Crystal & Symmetry & Case & Theory & Remark & Result \\
\hline
CsH$_2$N & Cm & - & r2SCAN+D3(BJ) & - & lowest optical phonon at the zone centre (negative if imaginary) 74.50 cm⁻¹; mean electronic relative permittivity 2.749; long-wavelength refractive index (mean over directions) 1.658 \\
CNNb$_2$ & P3m1 & - & TPSS & doubtful & mean Fermi velocity 3.260 10⁵ m/s \\
AlInSb$_2$ & P3m1 & -2.25% biaxial strain parallel to (0001) & DFT (PBEsol) & - & energy relative to the unstrained cell 10.89 meV/atom; mean in-plane stress, positive in tension -2.501 GPa \\
AlGa$_2$InSb$_4$ & P$\bar{4}$2m & - & DFT (PBEsol) & - & formation energy -0.09 eV per atom \\